Calculated properties

r2SCAN+rVV10 gives the reaction Ru(chd)(CO)3 → Ru(chd)(CO)2* + CO (Ru(chd)(CO)3 = tricarbonyl(1,3-cyclohexadiene)ruthenium) at a full inhibitor layer of acetic acid (bound by AcOH + OH* → C2H3O2* + H2O; 3.4 per nm²), less one molecule per cell, on amorphous SiO2 with 4.1 OH per nm² (1.45 nm² cell) (remark: one patch of a glass that a learned potential made; the slab has a lower form) a q_Bader of the reacting O atom at the transition state of -1.67 e, a q_Bader of the reacting Ru atom at the transition state of 0.80 e and a q_Bader of the reacting C atom at the transition state of 1.19 e.